First-principles data

Co<sub>4</sub>NiIrCu<sub>2</sub> intermetallic in P2/m by GGA-PBEsol => average nearest-neighbor distance at the 12-coordinate Ir site 2.536 Å